First-principles data

When an O atom (bonded to N, and to Ti of the surface) of intact adsorbed NO on bare C54-TiSi2(001) (coverage 0.64 per nm²) is calculated with r2SCAN ΔSCF on r2SCAN+rVV10 geometries (remark: not checked against measurements; the thin slab distorts; the surface is metastable, as it has a lower form; at best metastable, as a reacted form is lower), the XPS chemical shift of O 1s vs. O bonded to 2 H in H2O(g) (adsorbate-free surface work function added) is -5.28 eV, the initial-state O 1s binding energy shift (vs. O bound to 2 H in gaseous H2O, work function of the adsorbate-free surface added) is 0.36 eV and the relaxation contribution to the O 1s chemical shift relative to O bonded to 2 H in the free H2O molecule, after addition of the adsorbate-free substrate's work function is -5.64 eV.
We ran DFT-r2SCAN on Ta (space group Im-3m) (in uniaxial strain normal to (111), lateral lattice held) and found that its stiffness of the softest long-wavelength acoustic mode at a tensile strain of 21% is 15.8 GPa and its stiffness of the softest long-wavelength acoustic mode at a tensile strain of 24% is 13.9 GPa.
When the reaction BuCCH → C6H9* + H* (by C-H scission, opening one of the surface's Si-O bonds; BuCCH = 1-hexyne) on methylated a-SiO2 (SiOCH model) with 2.8 Si-CH3 and 1.4 OH per nm² (at a gas pressure of 10 Pa, in a 1.45 nm² simulation cell) is calculated with transition-state theory on ωB97M-V//r2SCAN+rVV10 (remark: r2SCAN+rVV10 missed its lab check on sticking probabilities; one patch of a glass that a learned potential made; the slab may have a lower form; with estimated vibrations), the log10 of the rate constant from the adsorbed state in s⁻¹ at 250 °C is -12.6.
We ran r2SCAN+rVV10 on HfO2 in the tetragonal P42/nmc structure with Mn replacing 6.25% of the cations, charge-balanced by vacancies on 3.12% of the O sites (zero pressure, one Hf30Mn2O62 SQS) (remark: this method missed its lab check; the tetragonal cell is distorted, and is tetragonal only on average) and found that its energy relative to the polar orthorhombic Pca2_1 phase is 15.4 meV per formula unit.